DFT results

Compound  Symmetry  System  Theory  Result
orthorhombic Bi3LaV  #57  -  DFT-PBE  volume 28.6 Å³/atom
trigonal Co2Fe3Mn  #164  -1% equibiaxial strain in (10-10)  DFT-PBEsol  largest spin moment on one atom 2.596 μB; energy relative to the unstrained cell 2.744 meV/atom; mean in-plane stress, positive in tension -4.131 GPa